Calculated properties

According to DFT-r2SCAN, an O atom (bonded to 1 In and 2 Ga; 2.77 Å from the defect) at an O vacancy (charge 0; the missing O was bonded to 3 In and 1 Ga; nearest metals In at 1.7 Å, In at 2.2 Å, Ga at 2.2 Å, In at 2.3 Å and Ga at 3.5 Å) in non-crystalline InGaZnO$_{4}$ (remark: not checked against measurements; a learned potential made the glass; it may ionize in a larger cell; with the core hole its sign may differ) has an initial-state O 1s core-level binding energy shift relative to the O average in the defect-free film of -0.16 eV and an initial-state O 1s core-level shift (CLS) from the same atom's binding energy in the pristine structure of 0.16 eV.
According to DFT-r2SCAN, an O atom (bonded to 3 In and 1 Ga; 2.73 Å from the defect) at interstitial H (charge +1; as a hydroxyl; nearest metals Ga at 2.3 Å, In at 2.4 Å, Ga at 2.5 Å, Ga at 2.8 Å and In at 3.0 Å) in amorphous In-Ga-Zn oxide (In:Ga:Zn = 2:1:1) (remark: not checked against measurements; a learned potential made the glass; without the cell's charged background, about 0.2 eV higher per unit of positive charge; with the core hole its sign may differ) has an initial-state O 1s core-level binding energy shift relative to the O average in the defect-free film of 0.50 eV and an initial-state O 1s core-level shift (CLS) from the same atom's binding energy in the pristine structure of 0.27 eV.
At the DFT-r2SCAN level, an O atom (neighbours In at 2.12 Å (which has 5 O), Zn at 2.15 Å (4 O), In at 2.17 Å (6 O), In at 2.29 Å (6 O)) in amorphous oxide with a metal composition of In:Ga:Zn = 3:1:2 (quenched structure 6, no defects) (remark: not checked against measurements; a learned potential made the glass) shows an initial-state O 1s core-level binding energy shift relative to the O average in the defect-free film of 0.11 eV.
At the DFT-r2SCAN level, an O atom (bonded to 1 In, 1 Ga and 1 Zn; 3.53 Å from the defect) at an O vacancy (charge +2; the missing O was bonded to 2 In and 1 Ga; nearest metals In at 2.3 Å, In at 2.3 Å, Ga at 2.4 Å, Zn at 2.6 Å and Zn at 3.4 Å) in amorphous oxide with a metal composition of In:Ga:Zn = 4:2:3 (remark: not checked against measurements; a learned potential made the glass; without the cell's charged background, about 0.2 eV higher per unit of positive charge; with the core hole its sign may differ) shows an initial-state O 1s core-level binding energy shift relative to the O average in the defect-free film of 0.16 eV and an initial-state O 1s core-level shift (CLS) from the same atom's binding energy in the pristine structure of 0.01 eV.
According to DFT-r2SCAN, an O atom (bonded to 2 Ga and 1 Zn; 2.59 Å from the defect) at an O vacancy holding one H (charge +1; as H on metal; the missing O was bonded to 1 In and 3 Ga; nearest metals Ga at 1.6 Å, Ga at 2.3 Å, In at 2.4 Å, Ga at 2.5 Å and Ga at 3.1 Å) in amorphous In-Ga-Zn oxide (In:Ga:Zn = 1:3:2) (remark: not checked against measurements; a learned potential made the glass; without the cell's charged background, about 0.2 eV higher per unit of positive charge; with the core hole its sign may differ) has an initial-state O 1s core-level binding energy shift relative to the O average in the defect-free film of 0.09 eV and an initial-state O 1s core-level shift (CLS) from the same atom's binding energy in the pristine structure of 0.20 eV.